Q: What does r2SCAN give for NiGeP₃ in Cc?
A: The shear modulus is 66.2 GPa, the modulus of elasticity is 166 GPa, the Poisson coefficient is 0.25, the density ρ is 4.66 g/cm3, the bulk modulus is 111 GPa and the universal anisotropy index A^U is 0.13.

Task: estimate the r2SCAN result for CrRhPt in C2/m.
Answer: shear modulus 129 GPa, modulus of elasticity 324 GPa, Poisson coefficient 0.26, density ρ 13.9 g/cm3, bulk modulus 221 GPa and universal anisotropy index A^U 0.38

Q: What does r2SCAN give for CuGeIrS4 in Imma?
A: The shear modulus is 60.9 GPa, the modulus of elasticity is 154 GPa, the Poisson coefficient is 0.26, the density ρ is 6.23 g/cm3, the bulk modulus is 108 GPa and the universal anisotropy index A^U is 0.22.

Q: What does r2SCAN+U give for CoGa2F9 in C2/m?
A: The shear modulus is 54.9 GPa, the modulus of elasticity is 141 GPa, the Poisson coefficient is 0.29, the density ρ is 3.80 g/cm3, the bulk modulus is 111 GPa and the universal anisotropy index A^U is 2.8.

Q: What does r2SCAN give for SrZrSi₂O₇ in P2₁/c?
A: The shear modulus is 54.0 GPa, the modulus of elasticity is 139 GPa, the Poisson coefficient is 0.29, the density ρ is 3.91 g/cm3, the bulk modulus is 106 GPa and the universal anisotropy index A^U is 0.79.

Task: estimate the r2SCAN result for Y₅Ru₄Pt in P4/mmm.
Answer: shear modulus 50.2 GPa, modulus of elasticity 132 GPa, Poisson coefficient 0.32, density ρ 8.75 g/cm3, bulk modulus 120 GPa and universal anisotropy index A^U 0.32

Q: What does r2SCAN give for LaY₂In₆ in P6/mmm?
A: The shear modulus is 30.4 GPa, the modulus of elasticity is 78.2 GPa, the Poisson coefficient is 0.29, the density ρ is 7.09 g/cm3, the bulk modulus is 60.8 GPa and the universal anisotropy index A^U is 1.1.

Q: What does r2SCAN give for YAuZn in P6̄2m?
A: The shear modulus is 29.6 GPa, the modulus of elasticity is 80.5 GPa, the Poisson coefficient is 0.36, the density ρ is 9.46 g/cm3, the bulk modulus is 94.7 GPa and the universal anisotropy index A^U is 1.1.

Q: What does r2SCAN give for Ho5Ni2Sb in I4/mcm?
A: The shear modulus is 25.7 GPa, the modulus of elasticity is 68.6 GPa, the Poisson coefficient is 0.34, the density ρ is 9.36 g/cm3, the bulk modulus is 70.0 GPa and the universal anisotropy index A^U is 0.71.

Q: What does r2SCAN give for La₂NiAl₇ in I4₁md?
A: The shear modulus is 52.8 GPa, the modulus of elasticity is 130 GPa, the Poisson coefficient is 0.23, the density ρ is 4.33 g/cm3, the bulk modulus is 81.1 GPa and the universal anisotropy index A^U is 0.37.

Q: What does r2SCAN give for Cu₈O₇ in I4̄m2?
A: The shear modulus is 23.1 GPa, the modulus of elasticity is 65.7 GPa, the Poisson coefficient is 0.42, the density ρ is 6.16 g/cm3, the bulk modulus is 132 GPa and the universal anisotropy index A^U is 10.

Task: estimate the r2SCAN result for Sc₄Pd₅Cu in P4/mmm.
Answer: shear modulus 35.6 GPa, modulus of elasticity 97.6 GPa, Poisson coefficient 0.37, density ρ 7.64 g/cm3, bulk modulus 127 GPa and universal anisotropy index A^U 1.2

Q: What does r2SCAN give for Pd₆ZnBi in P4/mmm?
A: The shear modulus is 39.3 GPa, the modulus of elasticity is 109 GPa, the Poisson coefficient is 0.38, the density ρ is 12 g/cm3, the bulk modulus is 156 GPa and the universal anisotropy index A^U is 1.5.

Q: What does r2SCAN give for VW₆Mo in Cmmm?
A: The shear modulus is 144 GPa, the modulus of elasticity is 371 GPa, the Poisson coefficient is 0.29, the density ρ is 16.7 g/cm3, the bulk modulus is 300 GPa and the universal anisotropy index A^U is 0.07.

Task: estimate the r2SCAN result for CaRhIr₂Al₄ in R3̄m.
Answer: shear modulus 69.3 GPa, modulus of elasticity 170 GPa, Poisson coefficient 0.23, density ρ 7.89 g/cm3, bulk modulus 90.9 GPa and universal anisotropy index A^U 1.4

Task: estimate the r2SCAN result for ScCu₂ in I4/mmm.
Answer: shear modulus 46.8 GPa, modulus of elasticity 123 GPa, Poisson coefficient 0.32, density ρ 6.42 g/cm3, bulk modulus 112 GPa and universal anisotropy index A^U 1.4